First-principles data

Formula; Symmetry; Functional; Average linear thermal expansion coefficient at 300 K (machine-learning potential) [×10⁻⁶ K⁻¹]; Mean αL (ML potential, 300–1000 K) [×10⁻⁶ K⁻¹]; Average Grüneisen parameter at 300 K from a machine-learning potential; MLIP-predicted isochoric thermal pressure coefficient at 300 K [MPa/K]; αa(300 K) from a machine-learned interatomic potential [×10⁻⁶ K⁻¹]; Linear thermal expansion coefficient along the b axis at 300 K from a machine-learned potential [×10⁻⁶ K⁻¹]
Mg2Be8Se7S3; P-4m2, tetragonal; a learned potential, quasi-harmonic to first order, on a structure that the potential relaxed and DFT didn't; 6.5; 8.2; 0.82; 1.54; 6.6; 6.6
Hf4Al3; P6/mmm, hexagonal; a learned potential, quasi-harmonic to first order, on a structure that the potential relaxed and DFT didn't; 8.3; 8.7; 1.49; 3.01; 7.3; 7.3